Computed values

Ga2RuFe3 (#1) by r²SCAN => mean bond length at the Ru site for 10-fold coordination 2.607 angstrom